With r²SCAN+rVV10 with HSE06 band edges, we obtain for R-3m RbHoO2(10-11) on I-42d MgGeP2(110) (remark: 4f levels left out) a VBO (RbHoO2 − MgGeP2) of -2.57 eV and a CBO (RbHoO2 − MgGeP2) of 0.411 eV.

Calculations on the Ti(10-11)/BaMgF4(010) contact with r²SCAN+rVV10 with HSE06 band edges (remark: this method failed a lab check: a barrier's change between two metals on one substrate) yield a Schottky barrier height for electrons of 1.54 eV and a Schottky barrier height for holes of 7.92 eV.

Calculations on SrWO4(001) on top of Cu3TaS4(100) with r²SCAN+rVV10 yield a shortest nearest-neighbour distance across the interface of 2.00 angstrom.

With r²SCAN+rVV10 with HSE06 band edges, we obtain for the YZn(110)/GaGeTe(0001) contact (remark: this method failed a lab check: a barrier's change between two metals on one substrate) a Schottky barrier height for electrons of 0.242 eV and a Schottky barrier height for holes of 0.561 eV.

With r²SCAN+rVV10, we obtain for MoSe2(0001) on top of SiO2(101) [P4_12_12] a separation work of 0.345 J m-2, a shortest nearest-neighbour distance across the interface of 2.60 angstrom and a potential step due to the interface dipole of -1.89 eV.

With r²SCAN+rVV10 with HSE06 band edges, we obtain for R-3 YI3(0001) on Pmn21 Ag3AsS4(010) a VBO (YI3 − Ag3AsS4) of -0.678 eV and a CBO (YI3 − Ag3AsS4) of 1.11 eV.

With r²SCAN+rVV10 with HSE06 band edges, we obtain for CaZrO3(100) on a SnO2(100) substrate, lattice match 2 a VBO (CaZrO3 − SnO2) of -0.0121 eV and a CBO (CaZrO3 − SnO2) of 2.77 eV.

Calculations on the FePt(100)/hexagonal CuAlO2(10-10) contact with r²SCAN+rVV10 with HSE06 band edges (remark: this method failed a lab check: a barrier's change between two metals on one substrate) yield a Schottky barrier height for electrons of 1.72 eV and a Schottky barrier height for holes of 1.78 eV.